Q: What does LDA+U give for Mg2ZnCoF8 [P-1]?
A: The maximum atom-resolved spin moment is 2.706 μB.

Task: estimate the PBEsol+D3 result for P$_{In}^{0}$ (site 1 of 2) in triclinic In$_{2}$Ga$_{2}$Al$_{3}$P$_{7}$ [P1] (relative to the pure elements, supercell of 28 atoms) (remark: doubtful: it includes the strain energy of another functional's geometry).
Answer: formation enthalpy 2.14 eV

Q: What does r2SCAN+D3(BJ) give for Hf5SSe9 [P3m1]?
A: The cell length a is 3.740 Å and the c-axis lattice parameter is 30.87 Å.

Task: estimate the HSE06 hybrid DFT result for Vac$_{Pd}^{0}$ in tetragonal Pd$_{4}$Zn$_{2}$GaSn [P4/mmm] (relative to the pure elements, supercell of 32 atoms) (remark: doubtful: it includes the strain energy of another functional's geometry).
Answer: formation enthalpy 1.31 eV

Task: estimate the DFT (PBEsol) result for Pd6ZnIn5 [C2/m] (remark: doubtful: it relaxed to a cell whose proportions differ from the given one's by over 8%; without LO-TO splitting).
Answer: highest phonon wavenumber at q = 0 (without LO–TO splitting) 181 1/cm

Task: estimate the DFT (PBEsol) result for As$_{Ge}$ (next to 2 Ge and 2 Si) in rhombohedral ordered Si$_{0.5}$Ge$_{0.5}$ [R3] (site fraction 1/16).
Answer: substitutional energy 0.15 eV

Q: What does BEEF-vdW give for a monoclinic Al$_{6}$P$_{5}$Sb(100) slab [C2] (slab thickness = 5.9 Å) (remark: doubtful: it includes the strain energy of another functional's geometry)?
A: The surface energy is 1.01 J m⁻².

Task: estimate the HSE06 hybrid DFT result for Cu$_{Li}$ in orthorhombic LiIrSn$_{4}$ [Fmmm] (site fraction 1/4).
Answer: density of states within about 0.4 eV of the Fermi energy 0.180 states/eV per atom

Task: estimate the PBEsol+DMFT result for Mg$_{Fe}$ in isoferroplatinum (FePt$_{3}$) (site fraction 1/8) (remark: not the ground state).
Answer: largest screened d-shell local moment in the paramagnetic phase 2.889 μB and maximum equal-time d-shell moment 3.032 μB

Q: What does AM05 give for Ta$_{Ti}$ in monoclinic HfZrTiNi$_{4}$As$_{4}$ [Pm] (site fraction 1/4)?
A: The density of states within about 0.4 eV of the Fermi energy is 0.429 states/eV per atom.

Task: estimate the DFT (PBEsol) result for Vac$_{In}^{0}$ in hexagonal ZrAuIn [P6$_{3}$/mmc] (relative to the pure elements, supercell of 36 atoms).
Answer: formation enthalpy 1.13 eV

Task: estimate the HSE06 hybrid DFT result for Ga$_{Al}$ in tetragonal Ti$_{2}$WAl [P4/mmm] (site fraction 1/8).
Answer: substitutional energy -0.18 eV

Task: estimate the DFT (PBEsol) result for Sn substituting for In in Ni2Au2In [C2/c] (1 in 6).
Answer: density of states within about 0.4 eV of the Fermi energy 0.668 states/eV per atom

Q: What does r2SCAN meta-GGA give for Vac$_{Cr}^{0}$ in orthorhombic ScCrO$_{3}$ [Pnma] (cell size N$_{atoms}$ = 40) (remark: not the ground state)?
A: The total spin magnetic moment of the cell is 18 μB and the maximum atom-resolved spin moment is 2.519 μB.

Q: What does r2SCAN meta-GGA give for Vac$_{Pt}^{0}$ (next to 6 Hf, 2 Pt and 4 Si) in monoclinic HfPtSi [P2$_{1}$/m] (relative to the pure elements, supercell of 36 atoms)?
A: The formation enthalpy is 2.99 eV.

Task: estimate the r2SCAN+SOC result for the (10-11) surface of MgZr2 [C2/m] (13.7 Å film) (remark: doubtful: it includes the strain energy of another functional's geometry).
Answer: surface energy 1.46 J m⁻²

Task: estimate the HSE06 hybrid DFT result for a tetragonal SrZnCl$_{4}$(001) slab [I4$_{1}$/a] (slab thickness = 7.1 Å).
Answer: conduction band minimum below the vacuum level 2.62 eV

Q: What does r2SCAN+SOC give for tetragonal Nb$_{2}$WSi$_{2}$ [P4/mbm]?
A: The density of states within about 0.2 eV of the Fermi energy is 0.519 states/eV per atom.

Q: What does HSE06 hybrid DFT give for Y$_{Pb}$ in scrutinyite (PbO$_{2}$) (site fraction 1/8)?
A: The theoretical largest energy gap near the Fermi level is 0.412 eV, the theoretical gap between the highest occupied and lowest unoccupied levels is 0.060 eV, the total spin magnetic moment of the cell is 1 μB and the maximum atom-resolved spin moment is 0.363 μB.
In experiments on undoped PbO2 (β, P42/mnm), the optical gap is 1.7 eV.

Task: estimate the HISS result for a tetragonal Y$_{5}$Ru$_{4}$Ni(110) slab [P4/mmm] (slab thickness = 9.5 Å).
Answer: theoretical bandgap 0.00 eV

Task: estimate the PBEsol+DMFT result for trigonal Ba$_{2}$SrFe$_{2}$SnO$_{9}$ [P$\bar{3}$m1].
Answer: largest screened d-shell local moment in the paramagnetic phase 3.851 μB and maximum equal-time d-shell moment 4.001 μB

Q: What does HSE06 hybrid DFT give for CrSbSe [P213]?
A: The net spin moment is 1.00 μB/atom.

Q: What does r2SCAN meta-GGA give for a tetragonal Sc$_{2}$SbTe(110) slab [P4/mmm] (slab thickness = 11.6 Å)?
A: The workfunction is 3.57 eV.

Task: estimate the DFT-LDA result for the (010) surface of InSb3Se6 [P21/m] (6.1 Å film) (remark: doubtful: it includes the strain energy of another functional's geometry).
Answer: surface energy 0.57 J m⁻²

Q: What does r2SCAN+SOC give for orthorhombic Ca$_{7}$Sn$_{2}$GeN$_{2}$ [Cmmm]?
A: The density of states within about 0.4 eV of the Fermi energy is 0.167 states/eV per atom.

Q: What does PET-OMat-S (machine-learned potential) give for hexagonal CoAl$_{3}$ [P6$_{3}$/mmc]?
A: The heat of formation is -0.40 eV atom⁻¹.
Experiment gives CoAl3 (phase not stated) a formation enthalpy of -36.4 kcal/mol (298 K).

Q: What does DFT (PBEsol) give for B$_{Mn}^{0}$ in tetragonal Mg$_{2}$MnIr$_{5}$B$_{2}$ [P4/mbm] (relative to the pure elements, supercell of 40 atoms) (remark: not the ground state)?
A: The formation enthalpy is 0.43 eV.

Q: What does HSE06 hybrid DFT give for Rh substituting for Be in zinc-blende BeS [F-43m] (1 in 27) (remark: doubtful)?
A: The theoretical largest energy gap near the Fermi level is 1.696 eV.
Measurements on undoped BeS (F-43m) find a band gap of 5.5 eV.

Task: estimate the PBEsol+DMFT result for a tetragonal HfNbSn(001) slab [I4/mmm] (slab thickness = 7.6 Å).
Answer: largest screened d-shell local moment in the paramagnetic phase 0.087 μB, maximum equal-time d-shell moment 1.704 μB and QP mass enhancement 1.052

Q: What does PET-OMat-S (machine-learned potential) give for Zn$_{Cd}$ in tetragonal K$_{2}$CaCdSb$_{2}$ [P$\bar{4}$m2] (site fraction 1/4)?
A: The substitutional energy is 0.35 eV.

Task: estimate the r2SCAN meta-GGA result for As$_{O}$ (site 1 of 7) in monoclinic LiCrP$_{2}$O$_{7}$ [P2$_{1}$] (site fraction 1/28).
Answer: cell length a 4.904 Å, length of lattice vector b 8.045 Å, c-axis lattice parameter 7.038 Å, mean separation between the doped site and its nearest neighbour (NN) 2.190 Å and per-atom volume change ΔV/V$_{0}$ 3.796 %

Q: What does PET-OMat-S (machine-learned potential) give for Ni$_{Cu}$ in tetragonal Mn$_{2}$Pd$_{5}$Cu [I4/mmm] (site fraction 1/4)?
A: The substitutional energy is 0.36 eV.